Within LDA, V_Cd[0] (site 2 of 3) in Ga2Cd3GeO8 (Cm) (28-atom cell) is found to have a cell spin magnetic moment of 2 Bohr magnetons and a maximum local spin moment of 0.649 Bohr magnetons.
V_As[0] (site 3 of 3) in ordered In0.2Al0.8P0.4As0.6 (Cm) (30-atom cell, from the pure elements) was studied in r²SCAN+rVV10 (remark: doubtful: it includes the strain energy of another functional's geometry), where its E_f equals 4.78 eV.
Within WC, the (11-20) surface of Ba2PdGe (R3m) (9.0 Å film) (remark: doubtful: it includes the strain energy of another functional's geometry) is found to have a γ_surf of 0.69 J m⁻².
Cd_In in In2SrP2 (R-3m) (1 in 14) was studied in r²SCAN+D3(BJ)-ATM, where its calculated largest gap near EF equals 0.611 eV and its calculated highest occupied to lowest unoccupied eigenvalue gap equals 0.000 eV.
A (010) slab of Ni3Sb2As2 (P21/c) (9.5 Å film) was studied in BLYP (remark: doubtful: it includes the strain energy of another functional's geometry), where its γ_surf equals 0.46 J m⁻².
Within r2SCAN, CdPb3SSeTe2 (Fmmm) is found to have a crystal density of 7.273 g/cm^3, an average distance from each atom to its closest neighbor of 2.848 Å, a cell parameter a of 9.116 Å, a b-axis lattice constant of 11.96 Å, a cell parameter along the c axis of 18.44 Å and a mean interatomic distance between lead and its 6 nearest neighbouring atoms of 3.179 Å.
Within r2SCAN, V_Sr[0] in SnMnSr (P4/nmm) (24-atom cell, from the pure elements) is found to have an E_f of 2.87 eV.
The (100) surface of Rb2CuAuCl6 (I4/mmm) (14.0 Å film) was studied in LDA, where its EA equals 5.30 eV.
Within PBEsol+SOC, SnNi2Ce2 (Immm) is found to have a density of states within about 0.2 eV of the Fermi energy of 2.304 states/eV per atom, a maximum local spin moment of 0.281 Bohr magnetons and a largest single-atom μ_orb (magnitude) of 0.185 Bohr magnetons.
A (110) slab of ZnAu2Y3 (P4/mmm) (5.0 Å film) was studied in MGGAC, where its density of states within about 0.2 eV of the Fermi energy equals 0.983 states/eV per atom.
A (110) slab of Heusler SnNi2Ti (6.4 Å film) was studied in r²SCAN+rVV10, where its work function φ equals 4.50 eV.
Within HSE06, Sn_Ge in A15 V3Ge (Pm-3n) (1 in 8) is found to have a density of states within about 0.4 eV of the Fermi energy of 0.798 states/eV per atom.